{"formula": "tetragonal CaCrF4", "sg": "No. 140", "case": "neutral chromium vacancy, 24-atom cell, chemical potentials of the pure elements", "xc": "DFT (PBEsol)", "defect formation enthalpy ΔH_f [eV]": 0.6}
{"formula": "gray antimony (Sb)", "case": "neutral monovacancy, 32-atom cell, chemical potentials of the pure elements", "xc": "PET-OMAD-S (machine-learned potential)", "defect formation enthalpy ΔH_f [eV]": 1.3, "measured": "Sb (rhombohedral, R-3m): vacancy formation energy 1.4 eV"}
{"formula": "monoclinic ordered Si0.5Ge0.5", "sg": "No. 12", "case": "neutral copper at an interstitial site, -1% biaxial strain in the (11-20) plane (cubic {110}), 36-atom supercell, Si-rich conditions", "xc": "PET-OMAD-S (machine-learned potential)", "defect formation enthalpy ΔH_f [eV]": 1.5}
{"formula": "Hf4ZrCN4", "sg": "Cm", "case": "neutral N vacancy (site 3 of 4), 30-atom cell, from the pure elements", "xc": "DFT (PBE)", "remark": "doubtful: it includes the strain energy of another functional's geometry", "defect formation enthalpy ΔH_f [eV]": 3.6}
{"formula": "trigonal TiZr2N3", "sg": "No. 164", "case": "neutral boron at an interstitial site, 24-atom cell, chemical potentials of the pure elements", "xc": "DFT-LDA", "remark": "doubtful: it includes the strain energy of another functional's geometry", "defect formation enthalpy ΔH_f [eV]": 3.4}
{"formula": "SnSiO4", "sg": "I41/amd", "case": "neutral Sn vacancy, 36-atom cell, from the pure elements", "xc": "SevenNet-0 (machine-learned potential)", "defect formation enthalpy ΔH_f [eV]": 11.0}
{"formula": "tetragonal ordered AlAs0.5Sb0.5", "sg": "No. 115", "case": "neutral antimony vacancy, 32-atom cell, chemical potentials of the pure elements", "xc": "MACE-MPA-0 (machine-learned potential)", "defect formation enthalpy ΔH_f [eV]": 2.5}
{"formula": "rhombohedral PbSnSSe", "sg": "No. 160", "case": "neutral sulfur antisite on the tin site, 28-atom cell, chemical potentials of the pure elements", "xc": "PET-OMAD-S (machine-learned potential)", "defect formation enthalpy ΔH_f [eV]": 1.7}